[RPBE//rev-vdW-DF2] VAl3 (space group I4/mmm), (112) surface, axes: 3.8 × 3.8 × 8.3 Å (remark: not checked against measurements): specific surface energy = 1.4 J/m2
[RPBE//rev-vdW-DF2] cubic RhAl (rhodium aluminide) (space group Pm3̄m, no. 221), (211) surface (remark: not checked against measurements): specific surface energy = 1.9 J/m2
[r2SCAN+rVV10] (001)-cut slab of θ-Al₂O₃ (C2/m) with 4 cationic layers and vacuum on both sides, indexed with a = 11.8 Å, b = 2.9 Å, c = 5.6 Å, no adsorbates (remark: not checked against measurements; it may have no barrier to the lower form; only metastable): specific surface energy (mean of both faces) = 2.7 J/m2, energy relative to the bulk α (corundum, R-3c) phase = 806.6 meV per cation, E_rel with respect to the lowest minimum located for this film = 230 meV per cation, magnitude of the vacuum-level offset between the two faces = 0.00 eV
[r2SCAN+rVV10 on rescaled PBEsol geometries] RuAl (space group Pm-3m), (4 4 -1) surface, unreconstructed, vicinal to (110), lowest-energy edge termination in PBEsol at midway chemical potentials, whose least coordinated atom is Al with 7 neighbours, with 0.5 more Al atoms per period than the crystal and its terraces would have (remark: not checked against measurements): specific surface energy (chemical potentials midway between the pure elements' limits) = 2.7 J/m2
[r2SCAN on r2SCAN+rVV10 geometries] free-standing (011) slab of monoclinic (P21/c) Hf₀.₅Zr₀.₅O₂ with 8 cation layers, alternating planes of hafnium and zirconium, uptake of 4 H₂O per 38 Å² cell on each face (remark: the same calculation in r2SCAN+rVV10 missed its lab check): specific surface energy (mean of both faces, relative to the crystal and free H2O at 0 K) = -0.5 J/m2, ΔE_ads per H₂O vs. the bare slab (exothermic if negative) = -1.289 eV
[r2SCAN+rVV10] free-standing (001) slab of monoclinic (P21/c) HfO₂ with 6 cation layers, O adatoms bound as peroxide, 1 per 26 Å² on each surface (remark: not checked against measurements): specific surface energy (mean of both faces, relative to the crystal and free O2 at 0 K) = 2.0 J/m2, excess energy over the bulk monoclinic (P21/c) polymorph and free O₂ molecules at 0 K = 557.9 meV per cation, reaction energy per O added to the bare film as a peroxide from O₂ (negative if favourable) = 0.001 eV, magnitude of the vacuum-level offset between the two faces = 0.00 eV, shift in bulk-based ionization potential from the bare-slab value (averaged over both surfaces) = 0.13 eV
[one-shot HSE06 on r2SCAN+rVV10 orbitals and geometries] freestanding anatase (I41/amd) TiO₂ (112) slab with 6 cation layers, H₂O uptake: 3 per 29 Å² per face (remark: the same calculation in r2SCAN+rVV10 missed its lab check): specific surface energy (mean of both faces, relative to the crystal and free H2O at 0 K) = -0.5 J/m2, ΔE_ads per H₂O vs. the bare slab (exothermic if negative) = -0.800 eV
[r2SCAN on r2SCAN+rVV10 geometries] free-standing (001) slab of monoclinic (P21/c) ZrO₂ with 6 cation layers, each face with 1 O exchanged for NH per 27 Å² (remark: not checked against measurements): specific surface energy (mean of both faces, relative to the crystal and free NH3 and H2O at 0 K) = 2.3 J/m2, energy with respect to the bulk monoclinic (P21/c) phase and isolated NH₃ and H₂O molecules at 0 K = 634.6 meV per cation, reaction energy relative to the bare film per O replaced by NH, with NH₃ consumed and H₂O released (negative if favorable) = 1.161 eV
[one-shot HSE06 on r2SCAN+rVV10 orbitals and geometries] free-standing wurtzite (P6_3mc) ZnO(112̄0) slab with 10 cation layers, replacement of 3 O by 2 N at an areal density of 1 per 29 Å² on each face (remark: not checked against measurements): specific surface energy (mean of both faces, relative to the crystal and free NH3 and H2O at 0 K) = 3.5 J/m2, energy relative to the bulk wurtzite (P63mc) phase and free NH3 and H2O at 0 K = 641.5 meV per cation, reaction energy ΔE of the bare slab with NH₃, giving off H₂O, per 3 O removed and 2 N incorporated (ΔE < 0 favourable) = 4.527 eV, shift in bulk-based ionization potential from the bare-slab value (averaged over both surfaces) = -0.80 eV
[rev-vdW-DF2] cubic Mo₃Al(100) surface (space group Pm3̄n, no. 223), outer planes as cut: Mo/AlMo2/Mo/AlMo2 at depths of 0.0/1.2/2.5/3.7 Å (remark: not checked against measurements): specific surface energy (at mid-range chemical potentials) = 3.2 J/m2, specific surface energy (Al-poor limit) = 3.2 J/m2, specific surface energy (Al-rich limit) = 3.3 J/m2
[RPBE on rescaled PBEsol geometries] hexagonal Co (cobalt metal) (space group P6₃/mmc, no. 194), (0001) surface, non-reconstructed (remark: not checked against measurements): specific surface energy = 1.9 J/m2 [measured: Co (Fm-3m): mean surface energy 1.95 J/m² (solid-vapour, near melting point)]
[optB88-vdW//rev-vdW-DF2] WSi2 (space group I4/mmm), (211) surface, outer planes as cut: Si/Si/W/Si at depths of 0.0/0.5/0.9/1.4 Å, axes: 3.2 × 3.2 × 7.9 Å (remark: not checked against measurements): specific surface energy (at mid-range chemical potentials) = 2.4 J/m2
[rev-vdW-DF2] hexagonal VSi₂ (vanadium disilicide) (space group P6₂22, no. 180), (101̄3) surface, outer planes as cut: Si/Si2/V/Si2 at depths of 0.0/0.3/0.6/0.9 Å (remark: not checked against measurements): specific surface energy (at mid-range chemical potentials) = 2.3 J/m2, specific surface energy (Si-poor limit) = 2.4 J/m2, specific surface energy (Si-rich limit) = 2.2 J/m2
[one-shot HSE06 on r2SCAN+rVV10 orbitals and geometries] freestanding (101)-oriented rutile SnO₂ (P42/mnm) film 6 cation layers thick, each face with 1 O exchanged for NH per 27 Å² (remark: not checked against measurements): specific surface energy (mean of both faces, relative to the crystal and free NH3 and H2O at 0 K) = 1.9 J/m2, energy relative to the bulk rutile (P42/mnm) phase and free NH3 and H2O at 0 K = 534.2 meV per cation, reaction energy relative to the bare film per O replaced by NH, with NH₃ consumed and H₂O released (negative if favorable) = 0.422 eV
[rev-vdW-DF2] cubic PdAl(201) surface (space group P2₁3, no. 198), outer planes as cut: Al/Al/Al/Al at depths of 0.0/0.3/0.7/1.0 Å (remark: not checked against measurements): specific surface energy (at mid-range chemical potentials) = 1.9 J/m2, specific surface energy (Al-poor limit) = 2.1 J/m2, specific surface energy (Al-rich limit) = 1.6 J/m2
[RPBE//rev-vdW-DF2] Al3Ti (space group I4/mmm), (101) surface, outer planes as cut: Ti/Al/Al/Al at depths of 0.0/0.9/1.8/2.6 Å, axes: 3.8 × 3.8 × 8.6 Å (remark: not checked against measurements): specific surface energy (at mid-range chemical potentials) = 2.5 J/m2
[RPBE//rev-vdW-DF2] hexagonal Pd₂Si (dipalladium silicide) (space group P6̄2m, no. 189), (101̄0) surface, outer planes as cut: Pd/Si/Pd/Pd2Si at depths of 0.0/0.3/0.7/2.2 Å (remark: not checked against measurements): specific surface energy = 1.2 J/m2
[RPBE//rev-vdW-DF2] cubic CoSi₂ (cobalt disilicide) (space group Fm3̄m, no. 225), (310) surface (remark: not checked against measurements): specific surface energy = 1.9 J/m2
[r2SCAN+rVV10 on rescaled PBEsol geometries] cubic NiAl (nickel monoaluminide) (space group Pm3̄m, no. 221), (4 4 1̄) facet, vicinal of (110), no reconstruction, 2nd-lowest-energy step termination at mid-range μ in PBEsol, lowest CN = 7 (Ni), Al step excess of −0.5 atoms per period over bulk and terrace contributions (remark: not checked against measurements): specific surface energy (chemical potentials midway between the pure elements' limits) = 2.3 J/m2
[RPBE on rescaled PBEsol geometries] hexagonal Ru (elemental ruthenium) (space group P6₃/mmc, no. 194), (303̄1) surface, vicinal, unreconstructed, terrace plane: (101̄0), terrace termination: short d_12, edge termination: lowest PBEsol energy, min. CN: 8 (Ru) (remark: not checked against measurements): specific surface energy = 2.8 J/m2
[RPBE on rescaled PBEsol geometries] MoSi₂ (moly disilicide), (320) surface, C11b structure, unreconstructed, vicinal to (110) (remark: not checked against measurements): specific surface energy = 2.2 J/m2
[r2SCAN on r2SCAN+rVV10 geometries] unsupported (100) thin film of β-phase (C2/m) Ga₂O₃ with a thickness of 6 cation layers, indexed with a = 12.2 Å, b = 3.0 Å, c = 5.8 Å, (2×1) slab, each surface with 2 adsorbed H₂O per 35 Å² (remark: the same calculation in r2SCAN+rVV10 missed its lab check): specific surface energy (mean of both faces, relative to the crystal and free H2O at 0 K) = 0.0 J/m2, ΔE_ads per H₂O vs. the bare slab (exothermic if negative) = -0.703 eV
[r2SCAN+rVV10//rev-vdW-DF2] PtSi (space group Pnma), (110) surface, outer planes as cut: Pt2/Si/Si/Pt at depths of 0.0/0.6/1.0/1.5 Å, axes: 5.7 × 3.6 × 6.0 Å (remark: not checked against measurements): specific surface energy (at mid-range chemical potentials) = 1.9 J/m2
[r2SCAN+rVV10//rev-vdW-DF2] orthorhombic TiSi₂ (titanium disilicide) (space group Fddd, no. 70), (010) surface, outer planes as cut: Si/Ti/Si/Si at depths of 0.0/0.7/1.4/2.1 Å, axes: 4.8 × 8.3 × 8.5 Å (remark: not checked against measurements): specific surface energy = 2.1 J/m2